Simulation summary

- C4H12Br4FeAs (F-43m): rVV10 bulk modulus 10 GPa
- InAsS3Se (P1, #1): DFT-PBEsol bulk modulus 19 GPa
- Mg2Zn4Se5Te (Cm, #8): PET-OMAD-S (machine-learned potential) bulk modulus 53 GPa
- C8H6O2 (P21/c, #14): HSE06+D3(BJ) (remark: doubtful: the cell may not be fully relaxed) bulk modulus 7 GPa
- MoRu4Al3 (P4/mmm): DFT-PBEsol bulk modulus 245 GPa
- ordered In0.5Al0.5Sb0.5As0.5 (P3m1, #156): DFT-PBEsol bulk modulus 54 GPa
- Sr2SnPtO6 (Fm-3m, #225): PET-OMAD-S (machine-learned potential) bulk modulus 162 GPa
- Sr2NiCu (P63/mmc, #194): MACE-MPA-0 (machine-learned potential) bulk modulus 26 GPa